- KClF6 (space group R-3): HSE06 atomic volume 15.0 A^3/atom
- CsTlTaCl6 (space group P3m1): PET-OMat-S (machine-learned potential) atomic volume 32.6 A^3/atom